Calculated properties

PBEsol+SOC gives intermetallic ScAu2 (I4/mmm) a (1/ρ)(dρ/dT) at 300 K of 0.35 % per K, an electrical resistivity at 77 K of 2.2 uOhm cm, a 8 nm wire resistivity at 300 K along the best of three axes of 23 uOhm cm, a current-weighted carrier mean free path ℓ (300 K) of 15 nm, a Drude scattering time τ at 300 K of 22 fs and a κ_el at 300 K from the Wiedemann–Franz relation of 64 W m⁻¹ K⁻¹.